Computed values

Q: What does rev-vdW-DF2 give for the CH$_{3}$COH adsorbate on Rh(111)?
A: The shortest C-Rh distance (adsorbate C, surface Rh) is 1.90 angstrom, the adsorbate C–H bond length is 1.10 angstrom, the intramolecular C–C bond length of the adsorbed species is 1.50 angstrom, the adsorbate C–O bond length is 1.32 angstrom and the adsorbate O–H bond length is 1.00 angstrom.